Calculated properties

Within TASK, substitutional Sn on an Ga site near the amorphous Al₂O₃/amorphous InGaZnO₄ interface (a-InGaZnO₄ side of interface 1, d = 6.9 Å) (remark: one site in one model; shallow levels aren't counted) is found to have a most stable charge state over the full EF range of the a-InGaZnO₄ bandgap of 1 e.

an O vacancy with added F near the interface of amorphous SiO2 on amorphous InGaZnO4 (0.8 Å into the amorphous InGaZnO4 from interface 1) was studied in HSE06 hybrid DFT (remark: one site in one model; shallow levels aren't counted), where its most stable charge state over the full EF range of the a-InGaZnO₄ bandgap equals 1 e.